Compound; Symmetry; Case; Theory; Remark; ²⁹Si isotropic hyperfine coupling constant [MHz]; Anisotropic ²⁹Si hyperfine constant b (A∥ = a + 2b) [MHz]
diamond cubic Si; Fd-3m; B on Si's site next to interstitial Mn, charge +1, spin 5/2, about C3v symmetry, nucleus: Si with 1 B at 2.18 Å, 3 Si at 2.37 to 2.48 Å and 1 Mn at 2.60 Å, 2.6 Å from the atom with the most spin, mean of 3 alike; r2SCAN on HSE06 geometries; the isotropic part lacks core polarization; -2.96; -1.72